Calculated properties

crystal; system; method; remark; result
SiH3SiHSiH3(a) → SiH3SiH(a) + SiH3(a), Ti5Si3(0001), Si/Ti termination; -; harmonic transition-state theory on r²SCAN+rVV10//rev-vdW-DF2; "the same calculation in rev-vdW-DF2 missed its lab check on barriers; run without spin, with rev-vdW-DF2's change with spin added; the program warned about an electronic state; the barrier may be far too high, as the top wasn't joined to the reactant; no saddle, as the path falls straight to the products"; "log10 of the forward rate constant in s⁻¹ (200 °C) 8.7; log10 of the forward rate constant in s⁻¹ (300 °C) 9.4; log10 of the forward rate constant in s⁻¹ (400 °C) 9.9; log10 of the backward rate constant in s⁻¹ (300 °C, per site at unit coverages) -0.9"
corundum (alumina); Fe interstitial (Fe_{i}), charge +1, 3 unpaired electrons, no free-carrier scattering, 1e20 defects/cm³, averaged over directions; r²SCAN + T-matrix and Boltzmann transport; "this method missed its lab check on dopants that give free carriers; the defect's scattering is probably a little low; leaves out scattering by the defect's spin or reorientation"; "reduction of the lattice thermal conductivity at 300 K 29 %; added thermal resistivity at 300 K 10 m K/kW"